Simulation summary

[r²SCAN+U] Li4V3OF11 (P1): calculated band-gap energy = 1.62 eV
[HSE] Hf2GaSi (Amm2): K_HSE06 = 145 GPa, shear modulus calculated with the HSE06 hybrid functional = 91.2 GPa, elastic modulus E at the HSE06 level = 226 GPa
[r²SCAN+DMFT at 600 K] Ba2IrN2 (I4/mmm): share of the density of states projected onto magnetic ions at the poorer gap edge in dynamical mean-field theory (0 if there is no gap or a wide band sets it) = 0.00 %
[r²SCAN] Ti3Zn2 (105) surface (I4/mmm): work function = 4.33 eV
[r²SCAN+DMFT at 600 K with a fixed double counting, paramagnetic] hexagonal Mn5Si3 (P63/mcm): energy gap from paramagnetic DMFT = 0.0 eV, maximum instantaneous local moment along a single axis (DMFT) = 2.50 Bohr magnetons [expt.: band gap = 0 eV (metallic, no gap)]
[r²SCAN] Au2RhIn (001) surface (P4/mmm): surface energy per unit area = 1.06 J m-2
[r²SCAN] Rb2LiTlF6 (Fm-3m): bulk elastic modulus = 45 GPa
[r²SCAN] Mg3Ag7Hg2 (C2/m), (101) surface: work function = 4.29 eV
[r²SCAN] Mg2GaCr3S8 (R-3m): magnetization M = 0.00 μB/atom
[r²SCAN] BaAgP (11-24) surface (P63/mmc): surface energy per unit area = 0.70 J m-2
[HSE] Ba3Sb2O8 (R-3m): calculated smallest valence-to-conduction band separation at the same k-point = 4.67 eV
[HSE] Ca2TiO4 (I4/mmm): calculated band-gap energy = 3.44 eV